Formula  Space group  Case  Method  Remark  Result
tetragonal hafnium(IV) silicate (HfSiO4)  I4_1/amd  tin substitutional on hafnium, total spin moment of 0 μB in the 0 charge state and 1 μB in the -1 charge state  DD-r2SCAN  one charge is never the lowest (negative U); such barriers missed their lab check, and real ones can be far lower  electron capture barrier Eb (classical, CCD, initial charge state q = 0) 0.17 eV; Marcus electron-capture barrier, q = 0 0.16 eV
bare TiO2(110) in the rutile structure  -  ordered monolayer of the phosphonic acid C11H23O3P (R-PO(OH)2 → RPO3H* + H*, R = undec-10-enyl, H* on a surface anion), coverage 5.23 molecules nm⁻², 2 per surface cell  BEEF-vdW on rev-vdW-DF2 geometries  this kind of calculation missed its lab check; sensitive to the slab's thickness; such changes were mostly too negative; not every molecule is bonded to the surface; protons moved, so the layer isn't quite the equation's product  coating-induced work function change Δφ from the vacuum level shift under flat-band conditions -1.10 eV
amorphous mixed oxide of indium, gallium and zinc in the atomic proportions 1:1:2  -  Zn atom (bonded to 4 O at 1.94 to 2.14 Å) (the higher in coupling of 2 such), defect-free quenched configuration #7  r²SCAN  such values missed their lab check; a learned potential made the glass  ⁶⁷Zn quadrupolar coupling constant C_Q 24.8 MHz; EFG tensor asymmetry 0.41
reaction Hf(N(CH3)2)3Cp(NH)* → Hf(HN(CH3)2)(N(CH3)2)2CpN* on Hf/N-terminated HfN(100)  -  -  r2SCAN+rVV10//rev-vdW-DF2  this method puts whole depositions too far uphill  reaction energy with each species adsorbed separately 1.00 eV